Calculated properties

According to r²SCAN, ordered In$_{0.25}$Ga$_{0.75}$Sb (space group Pmm2) has a highest zone-centre vibration of the computed cell of 218.6 cm⁻¹.
At the GGA-PBEsol level, LaTaPO (space group P4/nmm) shows a lattice constant a of 3.979 Å, a lattice constant c of 9.180 Å, a density of 8.383 g/cm³ and a mean distance to the nearest neighbour of 2.453 Å.
According to PET-OMat-S (machine-learned potential), L21 TiCu$_2$Al (+1.6% biaxial strain parallel to (001), zero out-of-plane strain) (remark: without LO-TO splitting) has a top optical phonon of 271 cm-1.
At the r²SCAN level, Sn4CGe3 (space group P-4m2) shows a volume of 25 Å³/atom.
At the HSE level, gallium aluminum telluride (GaAlTe$_3$) (space group Cc) shows a calculated band gap of 1.6 eV.
According to MGGAC, yttrium indium aluminum nitride (Y$_2$In$_2$AlN$_5$) (space group R$\bar{3}$m) has a mean electron mass of 0.45 m_e.
At the GFN1-xTB (tight binding) level, Sn$_4$Si$_3$C (space group P3m1) (biaxial ε$_∥$ = +2.25%, (0001) plane) (remark: without LO-TO splitting) shows a top optical phonon of 542 cm-1.
At the MACE-MPA-0 (machine-learned potential) level, intermetallic Ru$_3$Cu$_2$Al$_5$ (space group P2/m) shows a bulk modulus of 168 GPa.
According to r²SCAN+D3(BJ)-ATM, Hg3ZnSe3Te (space group R3m) has a volume of 29 Å³/atom.
According to rVV10, VZr2S3Se3 (space group P3m1) has a density of states within about 0.2 eV of the Fermi level of 0.279 states/eV per atom, a spin polarisation near the Fermi level of 71.98 %, a shear modulus (Hill average) of 22.47 GPa, a Young's modulus (Hill average) of 56.40 GPa, an elastic constant C11 of 110.9 GPa and an elastic constant C12 of 31.79 GPa.
At the HSE level, Al2NP (space group R3m) shows a calculated smallest direct gap of 0.321 eV and a hole mass (harmonic mean over directions) of 0.355 m_e.
At the HSE06+D3(BJ) level, Y$_4$Se$_3$SCl$_4$ (space group Fmm2) (+2.25% [100]/[001] shear strain) shows a calculated band gap of 3.3 eV.
At the GGA-PBEsol level, InGaNSb (space group Pmn2$_1$) shows an elastic Debye temperature of 263.9 K.
According to GGA-PBEsol, SrPdAs (space group Cmcm) has a volume of 23 Å³/atom.
At the r²SCAN level, MgRuGa (space group Pmmm) (+1.6% biaxial strain in the (100) plane) shows a calculated band gap of 0.0 eV.
At the r²SCAN level, Ga$_6$PAs$_4$Sb (space group P3m1) shows a lowest optical phonon at the zone centre (negative if imaginary) of 36.29 cm⁻¹, a mean lattice thermal conductivity at 300 K of 23.60 W/(m K), a lattice thermal conductivity across the c axis at 300 K of 27.84 W/(m K) and a mean lattice thermal conductivity at 300 K with a single isotope of each element of 24.09 W/(m K).